Relaxed structures from a DFT study of interstitial H near the interface of nitrided SiO2 on Si(110)

They can include metastable forms and reference structures, such as a clean host or a free molecule. Learned potentials proposed many of the starting structures, and made any amorphous part.

A periodic cell (H5N8O68Si155, net moment 1 μB), relaxed in r2SCAN:
236
Lattice="10.8886 0 0 0 11.5491 0 -0.726 -0.4287 31.4864" pbc="T T T"
Si 1.341 7.774 0.505
Si 2.565 5.652 0.666
Si 7.774 1.777 0.849
Si 7.983 5.517 0.928
Si 6.693 7.496 0.909
Si 2.831 9.531 0.861
Si 6.562 11.344 0.906
Si 7.98 9.456 1.008
Si 1.274 11.349 0.952
Si 2.376 1.892 1.056
Si 6.528 3.702 1.144
Si 1.11 3.866 1.071
Si 10.802 7.616 2.54
Si 9.358 1.781 2.668
Si 3.857 5.712 2.713
Si 9.375 5.718 2.801
Si 5.324 7.543 2.833
Si 3.814 1.774 2.931
Si 10.632 3.756 2.91
Si 3.985 9.482 2.873
Si 9.384 9.496 2.875
Si 5.246 11.432 2.853
Si 10.758 11.415 2.85
Si 5.128 3.737 2.961
Si 8.019 1.808 4.64
Si 1.163 7.591 4.571
Si 6.651 3.736 4.747
Si 2.512 5.671 4.658
Si 8.002 5.684 4.734
Si 2.536 9.495 4.725
Si 6.664 11.449 4.728
Si 1.17 3.729 4.771
Si 6.639 7.581 4.771
Si 8.002 9.5 4.782
Si 1.173 11.422 4.799
Si 2.511 1.795 4.853
Si 10.694 7.588 6.502
Si 9.332 1.813 6.624
Si 3.922 5.635 6.577
Si 3.929 9.529 6.631
Si 3.915 1.809 6.727
Si 5.298 3.723 6.665
Si 10.697 3.735 6.681
Si 9.345 5.66 6.673
Si 5.254 7.581 6.665
Si 9.336 9.504 6.714
Si 5.294 11.444 6.654
Si 10.684 11.429 6.697
Si 1.419 7.589 8.172
Si 2.585 5.611 8.506
Si 2.581 9.56 8.545
Si 1.155 -0.115 8.614
Si 2.529 1.807 8.639
Si 7.97 1.807 8.569
Si 1.161 3.733 8.596
Si 6.615 3.738 8.606
Si 7.975 5.668 8.605
Si 6.597 7.577 8.602
Si 7.964 9.494 8.633
Si 6.609 11.427 8.618
H 0.432 7.579 9.496
Si -0.203 -0.124 10.543
Si 9.322 1.8 10.505
Si -0.199 3.728 10.518
Si 5.229 3.734 10.515
Si 3.865 5.663 10.489
Si 5.228 7.582 10.516
Si 3.865 9.501 10.521
Si 5.231 -0.124 10.554
Si 3.875 1.802 10.568
Si 9.257 5.605 10.586
Si 9.252 9.554 10.608
Si 10.442 7.579 10.866
Si 7.937 1.793 12.426
Si 1.146 3.718 12.441
Si 6.562 3.705 12.448
Si 2.5 5.654 12.415
Si 6.574 7.59 12.445
Si 1.143 -0.119 12.472
Si 6.555 -0.103 12.517
Si 2.516 1.79 12.503
Si 7.898 5.64 12.498
Si 1.15 7.585 12.548
Si 2.51 9.514 12.454
Si 7.911 9.529 12.531
Si -0.289 3.714 14.302
Si 5.188 3.695 14.339
Si 3.892 5.654 14.315
Si -0.233 -0.121 14.384
Si 9.267 1.775 14.362
Si 9.288 5.658 14.409
Si -0.232 7.588 14.448
Si 5.231 7.601 14.367
Si 3.887 9.536 14.373
Si 9.305 9.516 14.443
Si 5.255 -0.114 14.496
Si 3.839 1.774 14.47
Si 1.081 3.735 16.167
Si 6.562 3.691 16.218
Si 2.47 5.62 16.167
Si 6.662 7.628 16.244
Si 2.379 1.81 16.336
Si 7.928 1.79 16.309
Si 7.892 5.637 16.323
Si 1.255 7.609 16.267
Si 2.524 9.568 16.277
Si 1.049 -0.138 16.352
Si 8.053 9.514 16.448
Si 6.593 -0.167 16.491
Si 3.905 5.639 17.98
Si 5.201 7.564 18.025
Si 5.207 3.716 18.104
Si -0.191 3.777 18.1
Si 9.402 5.706 18.108
Si 9.296 1.874 18.215
Si -0.016 7.501 18.181
Si -0.288 -0.068 18.336
Si 3.721 1.788 18.252
Si 3.775 9.384 18.263
Si 5.062 -0.095 18.36
Si 9.459 9.377 18.412
O 0.931 3.967 19.312
O 6.31 4.018 19.329
H 8.422 1.943 19.421
O 3.182 5.829 19.449
O 5.932 7.46 19.494
O 2.734 8.901 19.466
O 0.701 0.235 19.617
O 9.03 5.945 19.726
N 0.632 7.083 19.791
O 8.603 9.031 19.786
O 5.61 0.414 19.886
N 3.139 1.427 19.915
Si 1.64 1.05 20.643
Si 1.832 8.066 20.553
Si 10.257 6.336 20.758
Si 4.596 1.296 20.851
Si 1.027 3.91 20.937
Si 5.983 4.046 20.925
Si 3.424 5.68 21.048
O 4.941 2.849 21.143
Si 5.895 7.141 21.074
O 0.869 2.337 21.293
N 5.169 5.552 21.347
Si 8.525 8.459 21.31
O 1.083 9.239 21.397
O 2.49 4.418 21.461
N -0.25 4.873 21.602
O 7.402 7.322 21.552
O 7.325 3.574 21.72
N 2.802 7.16 21.712
O 9.817 7.567 21.73
O 1.995 0.111 21.896
O 5.118 8.309 21.894
O 8.286 9.763 22.21
O 4.649 0.653 22.324
O 8.223 0.908 22.338
Si 1.689 10.223 22.521
Si 7.793 2.429 22.801
Si 3.784 8.129 22.795
O 3.053 9.542 23.07
Si 9.997 4.496 23.17
Si 8.028 11.033 23.151
O 9.167 3.093 23.376
Si 5.495 0.764 23.7
O 6.463 2.113 23.74
O 8.976 5.652 23.654
O 0.632 10.432 23.689
O 6.517 11.05 23.75
O 0.475 4.466 24.054
O 4.215 7.565 24.254
O 9.035 10.878 24.397
O 6.747 6.856 24.504
O 4.399 0.687 24.898
Si -0.351 10.633 24.922
Si 8.154 6.173 24.952
Si 5.331 6.978 25.278
Si 0.928 5.192 25.417
O 0.791 6.828 25.37
O 4.835 5.512 25.687
O 9.046 7.32 25.657
O 0.054 0.413 25.756
O 2.396 4.644 25.828
H 7.869 5.062 25.867
O -0.204 9.315 25.859
Si -0.363 7.727 26.136
Si 4.131 -0.073 26.303
O 4.944 10.101 26.282
O -0.236 4.771 26.466
Si 3.836 4.677 26.608
O 5.556 7.731 26.708
O 2.601 11.082 26.712
O 4.641 3.277 26.815
Si -0.434 0.812 27.244
O 8.966 0.171 27.385
Si 5.617 9.18 27.414
O 4.745 0.8 27.509
O -0.444 2.394 27.485
O 7.136 9.696 27.626
O -0.255 7.44 27.726
Si -0.183 3.943 27.836
Si 4.858 2.292 28.086
O 3.59 5.317 28.081
Si 1.89 10.744 28.145
O 0.608 0.155 28.306
Si 8.203 10.665 28.343
O 1.49 9.197 28.387
O 1.274 4.169 28.476
O 4.807 9.219 28.846
O 9.608 4.55 28.856
Si 0.709 7.876 28.942
O 6.223 2.292 28.958
O 9.343 9.722 28.992
O 3.653 2.699 29.064
Si 2.334 5.219 29.11
O 1.786 6.721 29.232
O 2.96 11.053 29.338
O 7.449 -0.01 29.474
O 8.622 2.386 29.778
Si 7.272 1.529 29.963
Si 4.003 10.004 30.033
Si 9.143 3.844 30.233
H 2.751 0.979 30.516
N -0.1 8.022 30.469
Si 9.681 9.34 30.522
Si 3.459 3.107 30.616
N 2.667 4.65 30.694
O 8.081 4.794 30.996
O 3.133 9.047 31.022
O 4.985 10.881 30.965
N 2.665 1.733 31.191
O -0.479 3.536 31.163
H 5.089 7.1 31.189
O 8.29 8.94 31.218
O -0.548 10.659 31.215
O 4.911 3.365 31.257

A periodic cell (H5N8O68Si155, net moment 1 μB), relaxed in r2SCAN:
236
Lattice="10.8886 0 0 0 11.5491 0 -0.726 -0.4287 31.4864" pbc="T T T"
Si 1.331 7.772 0.529
Si 2.547 5.647 0.675
Si 7.756 1.773 0.858
Si 7.97 5.516 0.932
Si 6.679 7.493 0.914
Si 2.817 9.532 0.874
Si 6.546 11.34 0.916
Si 7.965 9.453 1.018
Si 1.256 11.349 0.966
Si 2.36 1.889 1.064
Si 1.091 3.862 1.08
Si 6.512 3.701 1.152
Si 10.787 7.615 2.595
Si 9.33 1.778 2.687
Si 3.838 5.713 2.722
Si 9.357 5.715 2.811
Si 5.309 7.54 2.838
Si 3.799 1.773 2.938
Si 10.612 3.752 2.922
Si 3.968 9.475 2.887
Si 9.365 9.496 2.888
Si 5.228 11.428 2.863
Si 10.739 11.415 2.865
Si 5.111 3.738 2.969
Si 1.143 7.589 4.644
Si 7.987 1.807 4.664
Si 2.495 5.672 4.668
Si 7.985 5.682 4.744
Si 2.52 9.489 4.742
Si 6.633 11.437 4.748
Si 1.154 3.728 4.783
Si 6.621 3.744 4.766
Si 6.622 7.579 4.777
Si 7.985 9.498 4.792
Si 1.161 11.42 4.808
Si 2.496 1.795 4.858
Si 9.329 1.811 6.626
Si 3.877 5.657 6.6
Si 10.692 7.585 6.622
Si 3.902 1.81 6.73
Si 5.261 3.742 6.684
Si 10.693 3.736 6.699
Si 9.335 5.659 6.676
Si 5.239 7.579 6.672
Si 3.882 9.504 6.668
Si 9.326 9.503 6.715
Si 5.252 11.427 6.674
Si 10.679 11.426 6.705
Si 2.543 5.659 8.548
Si 1.162 -0.115 8.618
Si 2.53 1.806 8.643
Si 7.962 1.798 8.56
Si 1.174 3.733 8.611
Si 6.619 3.735 8.596
Si 7.979 5.662 8.61
Si 1.167 7.58 8.567
Si 6.607 7.579 8.594
Si 2.518 9.51 8.589
Si 7.956 9.508 8.626
Si 6.595 11.427 8.612
Si -0.205 -0.119 10.531
Si 9.319 1.799 10.491
Si -0.201 3.715 10.52
Si 5.263 3.72 10.512
Si 3.935 5.657 10.455
Si 9.342 5.659 10.541
Si -0.198 7.599 10.516
Si 5.254 7.599 10.512
Si 3.871 9.507 10.518
Si 9.317 9.511 10.547
Si 5.238 -0.123 10.554
Si 3.885 1.805 10.567
H 1.536 5.679 10.923
Si 2.424 5.659 12.296
Si 7.956 1.791 12.416
Si 6.615 3.722 12.422
Si 6.605 7.596 12.433
Si 1.15 -0.118 12.459
Si 6.596 -0.12 12.492
Si 2.533 1.78 12.502
Si 1.133 3.673 12.453
Si 7.956 5.667 12.454
Si 1.127 7.638 12.472
Si 2.529 9.527 12.457
Si 7.967 9.513 12.488
Si -0.287 3.71 14.31
Si 5.212 3.714 14.3
Si 3.902 5.663 14.277
Si 5.247 7.605 14.345
Si -0.216 -0.116 14.375
Si 3.88 1.775 14.448
Si 9.275 1.772 14.358
Si 9.305 5.667 14.391
Si -0.223 7.601 14.405
Si 3.909 9.544 14.365
Si 9.317 9.526 14.428
Si 5.293 -0.12 14.476
Si 2.486 5.625 16.133
Si 1.104 3.735 16.155
Si 6.568 3.704 16.198
Si 1.267 7.614 16.226
Si 6.672 7.632 16.229
Si 1.071 -0.131 16.338
Si 2.41 1.813 16.316
Si 7.931 1.794 16.298
Si 7.905 5.645 16.302
Si 2.54 9.572 16.263
Si 8.063 9.519 16.432
Si 6.605 -0.164 16.486
Si 3.916 5.644 17.957
Si 5.21 7.569 18.011
Si 5.214 3.719 18.088
Si -0.173 3.781 18.084
Si 9.417 5.71 18.086
Si 3.732 1.789 18.245
Si 9.308 1.881 18.197
Si -0.004 7.505 18.153
Si -0.274 -0.061 18.319
Si 3.784 9.389 18.25
Si 5.073 -0.094 18.354
Si 9.473 9.381 18.391
O 0.937 3.973 19.305
O 6.317 4.021 19.314
H 8.444 1.95 19.411
O 3.19 5.83 19.427
O 5.936 7.466 19.482
O 2.741 8.91 19.453
O 0.703 0.243 19.609
O 9.044 5.945 19.704
N 0.642 7.091 19.768
O 8.616 9.034 19.764
O 5.616 0.411 19.884
N 3.145 1.426 19.906
Si 1.839 8.073 20.537
Si 1.644 1.054 20.636
Si 10.268 6.342 20.738
Si 4.601 1.297 20.845
Si 1.033 3.916 20.929
Si 5.988 4.048 20.91
Si 3.431 5.685 21.028
O 4.946 2.851 21.128
Si 5.903 7.143 21.061
O 0.876 2.344 21.286
N 5.175 5.554 21.33
Si 8.533 8.464 21.289
O 2.497 4.425 21.447
O 1.089 9.242 21.386
O 7.413 7.324 21.533
N -0.243 4.883 21.592
O 7.327 3.575 21.709
N 2.811 7.166 21.692
O 9.827 7.573 21.709
O 1.99 0.115 21.892
O 5.129 8.308 21.889
O 8.287 9.768 22.187
O 4.649 0.659 22.321
O 8.229 0.912 22.332
Si 1.693 10.223 22.515
Si 7.795 2.434 22.794
Si 3.79 8.13 22.782
O 3.061 9.545 23.054
Si 8.031 11.033 23.137
Si 9.998 4.508 23.16
O 9.168 3.103 23.366
O 8.975 5.663 23.642
Si 5.498 0.765 23.697
O 6.466 2.114 23.733
O 0.643 10.421 23.691
O 6.521 11.051 23.738
O 0.472 4.476 24.05
O 4.213 7.565 24.245
O 9.039 10.867 24.381
O 6.739 6.852 24.504
O 4.403 0.682 24.896
Si 8.15 6.17 24.945
Si -0.351 10.624 24.917
Si 5.322 6.977 25.276
Si 0.919 5.189 25.423
O 0.784 6.825 25.387
O 4.818 5.515 25.69
O 9.038 7.312 25.663
O 0.045 0.407 25.753
O 2.385 4.636 25.834
H 7.868 5.048 25.849
O -0.212 9.31 25.861
Si -0.374 7.723 26.146
Si 4.127 -0.074 26.303
O 4.948 10.105 26.287
O -0.248 4.76 26.466
Si 3.824 4.679 26.615
O 5.544 7.731 26.706
O 2.598 11.069 26.713
O 4.636 3.284 26.826
Si -0.443 0.803 27.243
O 8.959 0.159 27.387
Si 5.609 9.176 27.421
O 4.729 0.804 27.51
O -0.457 2.385 27.487
O 7.13 9.684 27.639
O -0.272 7.441 27.738
Si -0.196 3.934 27.837
Si 4.846 2.293 28.093
O 3.573 5.319 28.087
Si 1.884 10.736 28.146
O 0.602 0.149 28.303
O 1.478 9.191 28.398
Si 8.196 10.658 28.351
O 1.259 4.165 28.479
O 9.594 4.541 28.857
O 4.794 9.214 28.85
O 6.208 2.288 28.969
Si 0.692 7.873 28.957
O 9.336 9.719 29.005
O 3.639 2.699 29.07
Si 2.317 5.215 29.118
O 1.767 6.716 29.244
O 2.952 11.049 29.34
O 7.439 -0.013 29.478
O 8.609 2.381 29.787
Si 7.259 1.524 29.971
Si 3.991 9.999 30.039
Si 9.129 3.841 30.237
H 2.731 0.974 30.52
N -0.113 8.018 30.489
Si 9.668 9.338 30.537
Si 3.441 3.103 30.623
N 2.648 4.645 30.702
O 8.067 4.792 30.999
O 3.118 9.049 31.033
O 4.974 10.876 30.971
N 2.646 1.729 31.196
O -0.494 3.535 31.169
H 5.077 7.099 31.193
O 8.276 8.937 31.229
O -0.564 10.658 31.228
O 4.892 3.361 31.267

A periodic cell (H5N8O68Si155, charge -1), relaxed in r2SCAN:
236
Lattice="10.8886 0 0 0 11.5491 0 -0.726 -0.4287 31.4864" pbc="T T T"
Si 1.343 7.785 0.515
Si 2.573 5.664 0.675
Si 7.782 1.787 0.855
Si 7.998 5.528 0.937
Si 6.707 7.506 0.916
Si 2.84 9.538 0.869
Si 6.57 11.352 0.914
Si 7.994 9.467 1.013
Si 1.288 11.359 0.959
Si 2.392 1.902 1.068
Si 6.539 3.716 1.149
Si 1.123 3.875 1.079
Si 10.818 7.624 2.548
Si 9.372 1.793 2.671
Si 3.868 5.725 2.72
Si 9.387 5.73 2.809
Si 5.337 7.556 2.84
Si 3.828 1.786 2.941
Si 10.644 3.769 2.914
Si 3.995 9.494 2.878
Si 9.4 9.505 2.877
Si 5.257 11.443 2.86
Si 10.771 11.426 2.854
Si 5.142 3.751 2.966
Si 8.035 1.818 4.641
Si 1.174 7.599 4.59
Si 2.524 5.684 4.665
Si 8.014 5.697 4.739
Si 2.545 9.504 4.734
Si 6.68 11.462 4.732
Si 1.182 3.743 4.775
Si 6.669 3.746 4.751
Si 6.652 7.593 4.78
Si 8.016 9.512 4.785
Si 1.184 11.434 4.805
Si 2.52 1.807 4.859
Si 10.708 7.598 6.511
Si 9.344 1.825 6.628
Si 3.929 5.642 6.585
Si 3.934 9.536 6.638
Si 3.926 1.818 6.731
Si 5.308 3.729 6.666
Si 10.704 3.748 6.686
Si 9.351 5.675 6.681
Si 5.258 7.588 6.669
Si 9.344 9.51 6.72
Si 5.304 11.449 6.654
Si 10.692 11.434 6.702
Si 1.438 7.603 8.158
Si 2.587 5.621 8.5
Si 2.585 9.565 8.541
Si 1.162 -0.11 8.621
Si 2.532 1.813 8.637
Si 7.973 1.811 8.569
Si 1.169 3.741 8.601
Si 6.618 3.741 8.611
Si 7.978 5.666 8.608
Si 6.604 7.58 8.603
Si 7.969 9.495 8.632
Si 6.617 11.43 8.62
H 0.438 7.575 9.502
Si -0.212 -0.132 10.538
Si 5.229 -0.126 10.55
Si 9.318 1.794 10.508
Si -0.206 3.723 10.511
Si 5.223 3.732 10.512
Si 3.859 5.662 10.487
Si 5.22 7.581 10.513
Si 3.861 9.504 10.517
Si 3.872 1.799 10.568
Si 9.253 5.6 10.591
Si 9.251 9.542 10.612
Si 10.429 7.564 10.873
Si 7.926 1.783 12.423
Si 1.14 3.714 12.435
Si 6.553 3.699 12.448
Si 2.494 5.65 12.409
Si 6.57 7.583 12.439
Si 2.502 9.501 12.446
Si 1.135 -0.131 12.468
Si 6.544 -0.111 12.517
Si 2.504 1.78 12.498
Si 7.893 5.632 12.491
Si 1.137 7.576 12.545
Si 7.904 9.522 12.522
Si -0.298 3.703 14.295
Si 5.174 3.681 14.333
Si 3.881 5.641 14.309
Si -0.246 -0.135 14.381
Si 9.258 1.765 14.357
Si 9.28 5.649 14.401
Si -0.241 7.58 14.435
Si 5.219 7.589 14.357
Si 3.873 9.522 14.369
Si 9.293 9.504 14.437
Si 5.237 -0.126 14.493
Si 3.824 1.763 14.468
Si 1.069 3.724 16.163
Si 6.551 3.68 16.21
Si 2.456 5.611 16.163
Si 6.65 7.616 16.236
Si 1.037 -0.152 16.348
Si 2.365 1.798 16.331
Si 7.917 1.779 16.301
Si 7.882 5.625 16.317
Si 1.238 7.598 16.265
Si 2.511 9.554 16.273
Si 8.041 9.502 16.442
Si 6.58 -0.179 16.485
Si 3.891 5.63 17.973
Si 5.191 7.553 18.016
Si 5.195 3.708 18.094
Si -0.203 3.767 18.093
Si 9.389 5.696 18.105
Si 3.711 1.778 18.243
Si 9.285 1.862 18.207
Si -0.025 7.488 18.178
Si -0.297 -0.08 18.328
Si 3.763 9.374 18.256
Si 5.053 -0.107 18.352
Si 9.448 9.366 18.403
O 0.917 3.957 19.313
O 6.298 4.009 19.326
H 8.416 1.929 19.418
O 3.174 5.821 19.45
O 5.921 7.449 19.49
O 2.73 8.892 19.473
O 0.687 0.227 19.617
O 9.02 5.932 19.729
N 0.622 7.072 19.794
O 8.595 9.024 19.786
O 5.598 0.403 19.884
N 3.13 1.424 19.913
Si 1.631 1.042 20.636
Si 1.823 8.055 20.551
Si 4.587 1.288 20.845
Si 10.248 6.327 20.756
Si 1.018 3.9 20.934
Si 5.974 4.038 20.919
Si 3.416 5.671 21.046
O 4.936 2.838 21.148
Si 5.886 7.132 21.067
O 0.862 2.328 21.296
N 5.161 5.543 21.348
Si 8.518 8.45 21.306
O 1.073 9.226 21.4
O 2.481 4.409 21.462
N -0.256 4.865 21.605
O 7.391 7.318 21.553
O 7.319 3.571 21.717
N 2.793 7.15 21.715
O 9.806 7.555 21.733
O 1.988 0.102 21.89
O 5.109 8.301 21.891
O 8.284 9.753 22.213
O 4.641 0.645 22.322
O 8.22 0.903 22.332
Si 1.682 10.215 22.515
Si 7.788 2.425 22.794
Si 3.776 8.121 22.791
O 3.045 9.535 23.068
Si 8.025 11.028 23.146
Si 9.993 4.491 23.171
O 9.161 3.088 23.376
Si 5.491 0.76 23.693
O 6.46 2.107 23.735
O 8.971 5.644 23.659
O 0.629 10.43 23.686
O 6.514 11.045 23.745
O 0.469 4.462 24.061
O 4.213 7.567 24.255
O 9.032 10.882 24.394
O 6.746 6.86 24.505
O 4.4 0.687 24.896
Si -0.354 10.635 24.918
Si 8.152 6.174 24.954
Si 5.33 6.984 25.279
Si 0.926 5.195 25.419
O 0.788 6.83 25.369
O 4.836 5.518 25.689
O 9.046 7.321 25.657
O 0.055 0.415 25.751
O 2.398 4.65 25.825
H 7.863 5.067 25.875
O -0.209 9.318 25.856
Si -0.365 7.73 26.137
Si 4.136 -0.067 26.305
O 4.957 10.111 26.285
O -0.232 4.777 26.474
Si 3.836 4.683 26.61
O 5.558 7.74 26.707
O 2.608 11.082 26.711
O 4.642 3.284 26.815
Si -0.429 0.815 27.242
O 8.971 0.175 27.381
Si 5.625 9.187 27.42
O 4.745 0.81 27.508
O -0.437 2.397 27.48
O 7.146 9.697 27.63
O -0.258 7.449 27.726
Si -0.175 3.945 27.842
Si 4.863 2.3 28.09
O 3.593 5.325 28.08
Si 1.898 10.745 28.146
O 0.617 0.16 28.3
Si 8.21 10.673 28.348
O 1.494 9.199 28.378
O 1.286 4.167 28.473
O 4.813 9.225 28.847
O 9.62 4.553 28.862
Si 0.709 7.883 28.945
O 6.23 2.299 28.955
O 9.356 9.737 28.994
O 3.66 2.711 29.068
Si 2.339 5.223 29.115
O 1.784 6.723 29.22
O 2.969 11.056 29.336
O 7.452 0.001 29.47
O 8.627 2.394 29.775
Si 7.277 1.539 29.971
Si 4.01 10.008 30.04
Si 9.155 3.848 30.242
H 2.76 0.991 30.521
N -0.093 8.033 30.469
Si 9.693 9.355 30.527
Si 3.469 3.12 30.624
N 2.675 4.662 30.695
O 8.097 4.803 31.001
O 3.135 9.051 31.019
O 4.993 10.886 30.967
N 2.676 1.745 31.195
O -0.463 3.531 31.162
H 5.107 7.111 31.193
O 8.294 8.964 31.211
O -0.529 10.672 31.212
O 4.923 3.379 31.257

A periodic cell (H5N8O68Si155, charge -1), relaxed in r2SCAN:
236
Lattice="10.8886 0 0 0 11.5491 0 -0.726 -0.4287 31.4864" pbc="T T T"
Si 1.32 7.771 0.537
Si 2.544 5.649 0.69
Si 7.747 1.775 0.868
Si 7.963 5.516 0.937
Si 6.671 7.494 0.925
Si 2.807 9.531 0.879
Si 6.538 11.339 0.923
Si 7.96 9.453 1.024
Si 1.248 11.35 0.975
Si 2.35 1.891 1.069
Si 1.082 3.864 1.08
Si 6.501 3.704 1.159
Si 10.78 7.613 2.594
Si 9.32 1.781 2.697
Si 3.82 5.715 2.744
Si 9.345 5.715 2.816
Si 5.299 7.536 2.849
Si 3.791 1.777 2.938
Si 10.605 3.755 2.919
Si 3.958 9.473 2.89
Si 9.357 9.493 2.894
Si 5.212 11.429 2.862
Si 10.729 11.415 2.871
Si 5.102 3.744 2.977
Si 1.142 7.58 4.634
Si 7.963 1.81 4.665
Si 2.51 5.673 4.718
Si 2.511 9.487 4.747
Si 6.621 11.437 4.741
Si 1.154 3.736 4.773
Si 6.595 3.749 4.789
Si 7.968 5.683 4.75
Si 6.598 7.575 4.798
Si 7.962 9.496 4.789
Si 1.156 11.421 4.811
Si 2.489 1.798 4.86
Si 9.312 1.805 6.62
Si 10.672 7.6 6.588
Si 3.907 1.813 6.725
Si 10.674 3.723 6.67
Si 5.218 3.777 6.699
Si 3.776 5.661 6.741
Si 9.329 5.66 6.674
Si 5.202 7.546 6.686
Si 3.886 9.501 6.667
Si 9.308 9.51 6.707
Si 5.251 11.426 6.672
Si 10.67 11.427 6.707
Si 1.123 7.638 8.525
Si 1.158 -0.116 8.62
Si 2.529 1.793 8.631
Si 7.96 1.802 8.566
Si 1.134 3.672 8.575
Si 6.609 3.732 8.589
Si 7.964 5.662 8.603
Si 6.598 7.582 8.587
Si 2.515 9.519 8.575
Si 7.958 9.503 8.633
Si 6.6 11.426 8.611
Si 2.326 5.662 8.831
H 1.375 5.684 10.241
Si -0.211 -0.12 10.534
Si 5.236 -0.124 10.549
Si 9.323 1.806 10.502
Si -0.197 3.727 10.498
Si 5.273 3.727 10.516
Si 3.946 5.658 10.522
Si 9.34 5.659 10.52
Si -0.19 7.584 10.492
Si 5.264 7.593 10.516
Si 3.874 9.501 10.511
Si 3.889 1.811 10.559
Si 9.323 9.501 10.56
Si 1.165 -0.116 12.45
Si 7.959 1.785 12.421
Si 1.171 3.729 12.409
Si 6.623 3.719 12.428
Si 2.525 5.664 12.386
Si 7.963 5.667 12.443
Si 1.165 7.588 12.427
Si 6.614 7.6 12.438
Si 2.527 9.513 12.447
Si 6.594 -0.121 12.492
Si 2.531 1.799 12.49
Si 7.969 9.518 12.492
Si 9.3 1.779 14.348
Si -0.255 3.719 14.277
Si 5.229 3.719 14.315
Si 3.911 5.662 14.3
Si -0.2 -0.114 14.367
Si 3.887 1.784 14.436
Si 9.323 5.667 14.375
Si -0.195 7.596 14.368
Si 5.26 7.602 14.356
Si 3.915 9.538 14.356
Si 9.34 9.522 14.417
Si 5.291 -0.118 14.471
Si 1.115 3.739 16.144
Si 6.593 3.698 16.201
Si 2.502 5.626 16.154
Si 1.277 7.612 16.211
Si 6.69 7.635 16.232
Si 1.087 -0.129 16.332
Si 2.423 1.818 16.309
Si 7.959 1.796 16.293
Si 7.925 5.646 16.291
Si 2.551 9.57 16.258
Si 8.083 9.52 16.422
Si 6.623 -0.161 16.474
Si 3.927 5.646 17.966
Si 5.225 7.57 18.011
Si 5.234 3.725 18.086
Si -0.158 3.781 18.075
Si 9.432 5.71 18.077
Si 0.009 7.507 18.142
Si 3.749 1.793 18.236
Si 9.328 1.879 18.195
Si 3.799 9.391 18.243
Si -0.255 -0.063 18.314
Si 5.091 -0.09 18.345
Si 9.486 9.383 18.382
O 0.952 3.977 19.302
O 6.33 4.024 19.323
H 8.465 1.949 19.41
O 3.207 5.832 19.442
O 5.937 7.472 19.493
O 2.763 8.914 19.459
O 0.719 0.237 19.611
O 9.057 5.948 19.699
N 0.657 7.094 19.764
O 8.627 9.036 19.76
O 5.63 0.412 19.883
N 3.159 1.43 19.904
Si 1.853 8.076 20.533
Si 1.659 1.055 20.631
Si 10.282 6.345 20.728
Si 4.614 1.298 20.839
Si 1.046 3.917 20.924
Si 5.997 4.05 20.915
Si 3.443 5.686 21.038
O 4.958 2.85 21.138
Si 5.912 7.144 21.067
O 0.889 2.344 21.283
N 5.186 5.555 21.345
Si 8.545 8.463 21.28
O 1.103 9.243 21.388
O 2.506 4.427 21.456
O 7.424 7.326 21.536
N -0.232 4.884 21.589
O 7.336 3.579 21.718
N 2.82 7.168 21.699
O 9.838 7.572 21.705
O 2.002 0.119 21.893
O 5.143 8.306 21.907
O 8.299 9.766 22.184
O 4.66 0.658 22.318
O 8.237 0.912 22.33
Si 1.704 10.227 22.512
Si 7.804 2.433 22.794
Si 3.797 8.131 22.788
O 3.071 9.548 23.06
Si 8.039 11.03 23.131
Si 10.005 4.509 23.153
O 9.18 3.101 23.365
O 8.977 5.66 23.638
Si 5.506 0.762 23.693
O 6.477 2.109 23.737
O 0.654 10.425 23.691
O 6.529 11.047 23.734
O 0.475 4.48 24.051
O 4.213 7.566 24.254
O 9.046 10.868 24.376
O 6.739 6.846 24.506
O 4.411 0.677 24.894
Si 8.153 6.167 24.941
Si -0.344 10.626 24.913
Si 5.324 6.976 25.282
Si 0.919 5.189 25.426
O 0.786 6.825 25.391
O 4.818 5.516 25.698
O 9.04 7.313 25.655
O 0.046 0.409 25.752
O 2.385 4.637 25.836
H 7.874 5.047 25.847
O -0.21 9.31 25.855
Si -0.374 7.725 26.146
Si 4.128 -0.075 26.303
O 4.947 10.103 26.291
O -0.25 4.76 26.465
Si 3.822 4.679 26.623
O 5.551 7.731 26.71
O 2.598 11.069 26.708
O 4.633 3.284 26.83
Si -0.444 0.804 27.242
O 8.959 0.157 27.384
Si 5.609 9.176 27.428
O 4.727 0.807 27.508
O -0.459 2.385 27.483
O 7.128 9.687 27.642
O -0.281 7.446 27.738
Si -0.201 3.935 27.839
Si 4.841 2.293 28.101
O 3.568 5.319 28.093
Si 1.884 10.734 28.144
O 0.604 0.151 28.299
O 1.471 9.191 28.39
Si 8.194 10.662 28.356
O 1.255 4.167 28.477
O 9.583 4.54 28.852
O 4.79 9.209 28.852
O 6.204 2.288 28.972
Si 0.684 7.876 28.96
O 9.335 9.723 29.008
O 3.631 2.699 29.073
Si 2.311 5.216 29.125
O 1.76 6.717 29.234
O 2.954 11.046 29.334
O 7.435 -0.007 29.476
O 8.603 2.383 29.787
Si 7.253 1.527 29.984
Si 3.986 9.996 30.045
Si 9.125 3.842 30.24
H 2.72 0.975 30.52
N -0.121 8.019 30.487
Si 9.662 9.339 30.542
Si 3.432 3.103 30.629
N 2.641 4.647 30.705
O 8.062 4.792 31
O 3.104 9.05 31.03
O 4.973 10.872 30.969
N 2.632 1.73 31.194
O -0.488 3.54 31.156
H 5.073 7.104 31.199
O 8.264 8.942 31.224
O -0.569 10.659 31.229
O 4.884 3.358 31.268
